Calculated properties

compound, space group, case, functional, remark, result
wurtzite GaN, -, "H–Sc complex (Hᵢ–Sc_{Ga}), charge +1, atom: Sc with 4 N at 2.04 to 2.15 Å, part of the defect", r²SCAN, -, Sc Bader charge q (ground state) 1.90 e
non-crystalline In–Ga–Zn oxide with [In]:[Ga]:[Zn] = 2:1:3, -, "Zn atom (bonded to 4 O; 3.43 Å from the defect) at an O vacancy (charge +2; the missing O was bonded to 1 In, 1 Ga and 2 Zn; nearest metals Zn at 2.2 Å, Ga at 2.3 Å, Zn at 2.4 Å, In at 2.6 Å and Zn at 3.4 Å)", r²SCAN, "such values missed their lab check; a learned potential made the glass; the sign means little, as η is near 1", ⁶⁷Zn NQCC (C_Q) 18.4 MHz; asymmetry ηQ of the quadrupole coupling tensor 0.94
the aqueous reaction HCl + Ge(OH)(GeH3)2(OGeH3) → GeH3(OH) + GeCl(OH)(GeH3)2, -, "undissociated molecules at 1 mol/L in pure water, no explicit solvent", DLPNO-CCSD(T)/CBS//B3LYP-D4 plus ωB97M-V/SMD solvation, checked against only a few measurements, reaction Gibbs energy ΔrG at 25 °C -51.7 kJ/mol
formation of Co(SiClF₂)Cl from CoCl₂ and SiF₂ via gas-phase insertion, -, -, transition-state theory with Eckart tunneling on ωB97M-V//ωB97X-D3(BJ), "this method missed its lab check on rates; in ωB97M-V at 300 °C it's limited by collisions, so only an upper bound; overstated, as the saddle lies below the reactants; may be far slower at low pressure", base-10 logarithm of the limiting high-pressure rate constant k∞ in cm³ molecule⁻¹ s⁻¹ at 100 °C -9.5; base-10 logarithm of the limiting high-pressure rate constant k∞ in cm³ molecule⁻¹ s⁻¹ at 200 °C -9.4; base-10 logarithm of the limiting high-pressure rate constant k∞ in cm³ molecule⁻¹ s⁻¹ at 300 °C -9.4; base-10 logarithm of the limiting high-pressure rate constant k∞ in cm³ molecule⁻¹ s⁻¹ at 400 °C -9.4
an O dangling bond (backed by one Si) with added CH3 near the interface of SiO2 on Si0.75Ge0.25(001) strained to Si, -, 5.4 Å into the amorphous SiO2 from interface 1, HISS, "one site in one model; the site was built around H, so may be tight; a lower structure may be missing; not checked against measurements", "passivation reaction energy (negative if exothermic) exchanging atoms with graphite and H2 molecules (Fermi level at mid-gap of Si0.75Ge0.25) -2.41 eV; defect passivation reaction energy from CH₄ evolving 1/2 H₂, exothermic negative, EF at midgap of Si₀.₇₅Ge₀.₂₅ -0.96 eV"
wurtzite ZnO, P6₃mc, "Mo incorporated on the Zn sublattice, charge +2, spin 1, about C3v symmetry, nucleus: O with 3 Zn at 2.03 Å and 1 Mo at 2.08 Å, 2.08 Å from the atom with the most spin", HSE06, -, ¹⁷O A-tensor eigenvalue of smallest magnitude -3.26 MHz; ¹⁷O principal hyperfine coupling constant (middle by magnitude) -3.26 MHz; largest-magnitude principal value of the ¹⁷O hyperfine tensor 6.28 MHz; core contribution to the ¹⁷O Fermi contact term 3.31 MHz
ferroelectric Pca2_1 Hf₀.₅Zr₀.₅O₂(111) film sandwiched between Ru(0001) electrodes under short-circuit conditions, -, "6 cation planes thick, ordered alloy, hcp Ru strained to fit the film, abrupt single-domain model, polarization counted from cubic fluorite, with Ta in place of the metal of the electrode's first plane at its top interface, polarized toward the top interface", r2SCAN+rVV10, not checked against measurements; the film became distorted at an interface, "P⊥ (E = 0, mid-film structure, vs. cubic fluorite) 25.9 μC cm⁻²; electric flux density D at mid-thickness of the film 24.2 μC cm⁻²; relative change in out-of-plane lattice spacing from bulk to film center at the same in-plane lattice 0.2 %; mean bulk cation–anion polar displacement along the out-of-plane direction 0.17 angstrom"
galena (PbS), Fm3̄m, Ag in an interstitial position, HSE06 + a hydrogenic model with r2SCAN's band mass, "a lower state may be missing; spin-orbit coupling matters here, and is left out; less sure for a partly filled d or f shell; this method missed its lab check", transition level ε(+1/0) measured from the VBM 0.80 eV; transition level ε(+1/0) measured down from the CBM 0.00 eV
As dangling bond (backed by two Ga and one Al) with added SH near the interface of Al2O3 on As-terminated GaAs(001), -, "1.0 Å into the GaAs from interface 2, the lower As-terminated (001) face of GaAs against Al2O3", HSE06, "one site in one model; the site was built around H, so may be tight; a lower structure may be missing; the passivant also bonds to other atoms; not checked against measurements", "binding energy relative to the gas-phase SH radical (positive when bound), Fermi energy at the VBM of GaAs 0.50 eV; binding energy relative to an isolated SH radical (positive if bound), EF at the middle of the GaAs gap 1.12 eV; Eb (positive = bound) vs. free SH radical, EF = E_CBM of GaAs 1.42 eV"
H loss from adsorbed SiH₂Cl₂ to give SiHCl₂* and H* on the Ni/Si termination of NiSi(111) after preadsorption of 2.6 PF₃/nm², -, 1.16 nm² cell, RPBE//rev-vdW-DF2, not checked against measurements, "energy change of the surface reaction, each species adsorbed on its own -0.99 eV"
a single Sb adatom at a B step (with a triangular microfacet) of Ir(111), -, -, RPBE, -, energy at the lower step edge relative to the terrace -0.465 eV
the reaction SiH3CH3* → CH3* + SiH3* on Si-terminated TaSi2(10-12) precovered with 7.9 CH3 per nm², -, 1.53 nm² cell, r2SCAN+rVV10//rev-vdW-DF2, "the same calculation in rev-vdW-DF2 missed its lab check on clean surfaces' barriers; the layer has a lower arrangement that the search missed; the barrier may be too high, as the path starts above the reactants' lowest state; the surface itself rearranges; counts from the reactant's rearranged layer; the top may be too high, as its layer is in a higher form than the reactant's; the clean surface's value is doubtful; further bonds break past the saddle", "ΔΔE_TS (covered − clean, each vs. gas phase) 1.94 eV"
diffusion of Si within the plane of the Σ3 (111)/[11̄0] symmetric tilt GB of FCC Rh, -, -, PBEsol, the same calculation in r2SCAN missed its lab check, Si–V pair migration energy along [11̄0] (Rh sites) 1.27 eV; Si–V pair migration energy along [112̄] (Rh sites) 1.27 eV
monoclinic HfO₂, -, "Lu–In complex (Lu_{Hf}–In_{Hf}), charge -1, spin 1/2, about C1 symmetry, nucleus: O with 2 Hf at 2.00 to 2.09 Å and 1 Lu at 2.15 Å, 2.83 Å from the atom with the most spin", r2SCAN on HSE06 geometries, this charge is never the stable one; in a test radical the isotropic part was over 25% off the all-electron value, ¹⁷O isotropic hyperfine coupling constant -7.04 MHz; uniaxial hyperfine constant b of the oxygen-17 nucleus (A∥ = a + 2b) -5.97 MHz
the reaction Si3H8* → SiH3SiHSiH3* + H* on Si-terminated MnP-type RhSi(011) (axes b < a < c) precovered with 4.4 CH2CHCH2 per nm², -, 1.58 nm² cell, harmonic transition-state theory on RPBE//rev-vdW-DF2, "the saddle has no imaginary mode on a rigid slab; the barrier may be too low, as DFT didn't follow the whole path; the reactant is unbound in this method, so this means little", "log10(k1/s⁻¹), forward step, T = 200 °C -11.4; log10(k1/s⁻¹), forward step, T = 300 °C -7.4; log10(k1/s⁻¹), forward step, T = 400 °C -4.6"
1L AlTe (GaSe type) on polar 1L In₂S₃ (α-In₂Se₃ type), -, "1×1 on 1×1 cells, the polar layer strained to fit, the polar layer's dipole away from GaSe-type AlTe, which lies on its sixfold side", r2SCAN+rVV10, "not checked against measurements; rough, as the gap is nearly or fully closed", "interlayer binding energy 17.01 meV/Å^2; van der Waals gap (distance between facing atomic planes) 3.110 angstrom; step in the planar-averaged electrostatic potential, upper vacuum minus lower -0.822 V; electron transfer from the polar layer to GaSe-type AlTe -15.22 ×10¹² cm⁻²"
"H-saturated Si(100)-2×1 (two H per dimer, one on each Si)", -, "band of the antisymmetric deformation of CH3 bonded to O (4 modes per cell) at the reacting site after the step Si-H* + SiPh(OMe)3 → Si-SiPh(OMe)2* + MeOH, 1.2 nm² cell", r2SCAN+rVV10, not checked against measurements; the product may have lower forms, out-of-plane IR intensity per cell 4.7 km/mol
non-crystalline In–Ga–Zn oxide with [In]:[Ga]:[Zn] = 2:3:1, -, "Ga atom (neighbours O at 1.83, 1.84 and 1.88 Å; H at 1.62 Å; nearest metal Ga at 3.02 Å; 1.62 Å from the defect) at an O vacancy holding one H (charge +1; as H on metal; the missing O was bonded to 1 In and 2 Ga; nearest metals Ga at 1.8 Å, In at 1.9 Å, Ga at 2.8 Å, Ga at 3.3 Å and Ga at 3.4 Å)", HSE06 on r2SCAN geometries, such values missed their lab check; a learned potential made the glass, C_Q(⁷¹Ga) 11.2 MHz; asymmetry ηQ of the quadrupole coupling tensor 0.16
an extra W atom in phosphosilicate glass with one P to eight Si, -, "charge 0, mean over cells' lowest sites", r2SCAN+rVV10 on r2SCAN geometries, not checked against measurements; the glass is a bond-switching model, dissolution energy relative to bulk W 2.71 eV; solution energy (atomic W reference) -5.65 eV
TaN, P6̄m2, Pt incorporated on the Ta sublattice, r²SCAN, not checked against measurements, dissolution energy of Pt with elemental bulk Pt and Ta as reference states 4.93 eV
interstitial H near the interface of SiO2 on Si(001), -, "1.2 Å into the Si from interface 1, bonded to 2 Si at charge +1, bonded to 1 Si at charge -1", TASK, one site in one model; the same calculation in HSE06 missed its lab check, "Et − Ev (+1/-1), Si 0.51 eV"
bixbyite In₂O₃, -, "Rh incorporated on the In sublattice, on the In site with 6 O neighbours at a mean 2.18 Å, net spin 1 μB at charge +1 and 0 μB at charge 0", HISS, such values missed their lab check, "photon energy of vertical emission on electron capture at charge +1, if radiative 1.08 eV; E_opt (vertical), electron photoionization to the conduction band from charge 0 2.63 eV"
polar o-HfO₂ with 6.25% of the cations replaced by Ba and 3.12% of the O sites left vacant as compensation, -, "(111) film at 0% biaxial strain, one quasi-random Hf30Ba2O62 cell, single domain, axis 1 the long one and 3 along the polarization as counted from fluorite", LDA, not checked against measurements, stiffness tensor element c11 381 GPa; stiffness tensor element c22 339 GPa; stiffness tensor element c33 346 GPa; stiffness tensor element c23 114 GPa; stiffness tensor element c13 120 GPa; stiffness tensor element c12 145 GPa
Al(N(CH₃)₂)Br₂ on Al-terminated D0_23 ZrAl₃(110), -, -, RPBE//rev-vdW-DF2, the same calculation in rev-vdW-DF2 missed its lab check on binding energies, adsorption free energy in the harmonic approximation at 200 °C and 10 Pa -0.07 eV; adsorption free energy in the harmonic approximation at 300 °C and 10 Pa 0.22 eV; adsorption free energy in the harmonic approximation at 400 °C and 10 Pa 0.51 eV